DFT-PBE run on Ga7As3PSb3 (space group P1) finished: a = 7.228 angstrom, cell parameter along the b axis = 7.234 angstrom, cell parameter along the c axis = 7.238 angstrom, theoretical density = 5.108 g/cm^3, mean NN distance = 2.500 angstrom
DFT-PBE run on GaN (gallium mononitride) finished: a = 3.219 angstrom, cell parameter along the c axis = 5.244 angstrom, theoretical density = 5.909 g/cm^3, mean NN distance = 1.968 angstrom, shortest N–neighbor distance in the first coordination shell = 1.968 angstrom, longest N bond length in the first coordination shell = 1.976 angstrom; vs experiment: a = 3.19, c = 5.19 Å (hexagonal), density 6.1 g/cm³ (hexagonal, 293 K)
DFT-PBE run on trigonal Fe₅Co (space group P-3m1), (0001) plane strained biaxially by -0.8% finished: a = 2.466 angstrom, cell parameter along the c axis = 12.30 angstrom, theoretical density = 8.670 g/cm^3, mean NN distance = 2.455 angstrom, shortest Fe–neighbor distance in the first coordination shell = 2.444 angstrom, longest Fe bond length in the first coordination shell = 2.543 angstrom
DFT-PBE run on monoclinic Mg₄HfSiO₈ (space group C2/m), +2% uniaxial deformation along [010] finished: a = 10.36 angstrom, cell parameter along the b axis = 6.090 angstrom, cell parameter along the c axis = 6.023 angstrom, theoretical density = 4.636 g/cm^3, mean NN distance = 1.917 angstrom, shortest O–neighbor distance in the first coordination shell = 1.789 angstrom
rVV10 run on CrBr3 (space group R-3) finished: a = 6.388 angstrom, cell parameter along the c axis = 18.17 angstrom, theoretical density = 4.525 g/cm^3, mean NN distance = 2.531 angstrom; vs experiment: a = 6.29, c = 18.3 Å (DO5), density 4.6 g/cm³
DFT-PBE run on Ta₃S₅Te, 2D slab finished: a = 3.375 angstrom, cell parameter along the b axis = 18.23 angstrom, mean NN distance = 2.478 angstrom, height difference Δz between the highest and lowest atoms = 3.504 angstrom, shortest Ta–neighbor distance in the first coordination shell = 2.378 angstrom, longest Ta bond length in the first coordination shell = 2.574 angstrom
rVV10 run on monoclinic VSnSe₄ (space group P2/m), -3% uniaxial deformation along [010] finished: a = 5.959 angstrom, cell parameter along the b axis = 3.513 angstrom, cell parameter along the c axis = 6.875 angstrom, theoretical density = 5.612 g/cm^3, mean NN distance = 2.578 angstrom, shortest V–neighbor distance in the first coordination shell = 2.533 angstrom
DFT-r2SCAN run on tetragonal IrRh₂Sn (space group I4/mmm), +3.6% uniaxial deformation along [001] finished: a = 3.941 angstrom, cell parameter along the c axis = 7.972 angstrom, theoretical density = 13.86 g/cm^3, mean NN distance = 2.787 angstrom, shortest Rh–neighbor distance in the first coordination shell = 2.787 angstrom, longest Rh bond length in the first coordination shell = 2.803 angstrom